Computed values

Calculations on a substitutional Hf impurity at the Zr site (HfZr) in tetragonal ScZrBi in I4/mmm (1 in 10) with BEEF-vdW yield a density of states within about 0.4 eV of the Fermi level of 0.987 states/eV per atom.
With r²SCAN+rVV10, we obtain for MnAuCu6 in P-6m2 (remark: not the ground state) a density of states within about 0.4 eV of the Fermi level of 0.352 states/eV per atom, a spin polarisation near the Fermi level of -10.32 % and a largest spin moment on one atom of 4.128 μB.
Calculations on triclinic Na2TiNi2S4 in P-1 with BEEF-vdW yield a density of states within about 0.4 eV of the Fermi level of 0.634 states/eV per atom.
Calculations on orthorhombic ScFe2GeC in Cmcm with GGA-PBEsol (remark: doubtful: it relaxed to a cell whose proportions differ from the given one's by over 8%) yield a density of states within about 0.4 eV of the Fermi level of 0.845 states/eV per atom, a spin polarisation near the Fermi level of -16.85 %, a shear modulus (Hill average) of 68.17 GPa, a Young's modulus (Hill average) of 182.1 GPa, a highest zone-centre vibration of the computed cell of 973.5 cm⁻¹ and a largest spin moment on one atom of 0.294 μB.
Calculations on the (11-20) surface of TiPo in P63/mmc (9.3 Å film) with DFT-LDA yield a density of states within about 0.4 eV of the Fermi level of 1.288 states/eV per atom.
With r²SCAN+D3(BJ)-ATM+SOC, we obtain for neutral Sc on the Zr site (ScZr) (site 2 of 4) in orthorhombic ScHfZr6 in Amm2 (32-atom cell) a density of states within about 0.4 eV of the Fermi level of 0.875 states/eV per atom.
With HSE12s, we obtain for a substitutional Li impurity at the Au site (LiAu) in hexagonal Hf3Ir2Au3 in P-62m (1 in 9) (remark: doubtful) a density of states within about 0.4 eV of the Fermi level of 0.377 states/eV per atom.
With GGA-PBEsol, we obtain for tetragonal In6AsSb5 in P4mm a density of states within about 0.4 eV of the Fermi level of 0.423 states/eV per atom.
Calculations on a substitutional Zn impurity at the Ga site (ZnGa) in trigonal Y3NiIn2Ga3 in P31m (1 in 9) with r²SCAN+SOC yield a density of states within about 0.4 eV of the Fermi level of 0.354 states/eV per atom.
Calculations on neutral Au on the Ag site (AuAg) (site 1 of 3) in orthorhombic Au4Ag3Bi in Pmma (32-atom cell) with AM05 (remark: doubtful) yield a density of states within about 0.4 eV of the Fermi level of 0.275 states/eV per atom.
With rev-vdW-DF2, we obtain for a neutral Nb vacancy defect (VNb) (site 1 of 5) in orthorhombic Nb12Pd3In in Pmmm (32-atom cell) a density of states within about 0.4 eV of the Fermi level of 1.073 states/eV per atom.
With r²SCAN+rVV10, we obtain for monoclinic Zr2TiMoSe8 in C2/m a density of states within about 0.4 eV of the Fermi level of 0.483 states/eV per atom.
With GAM, we obtain for Ti substituting for Mo in MoN in P3m1 (1 in 18) a density of states within about 0.4 eV of the Fermi level of 0.553 states/eV per atom.
With TASK, we obtain for tetragonal HfNb2VC4 in I4/mmm a density of states within about 0.4 eV of the Fermi level of 0.382 states/eV per atom.
With HSE03, we obtain for tetragonal BaIr4Si4 in I4/m a density of states within about 0.4 eV of the Fermi level of 0.236 states/eV per atom.
With HSE06 hybrid DFT, we obtain for a substitutional F impurity at the H site (FH) (1-fold site) in cubic Ca4Rh3H12 in Im-3m (1 in 24) (remark: doubtful) a density of states within about 0.4 eV of the Fermi level of 0.109 states/eV per atom.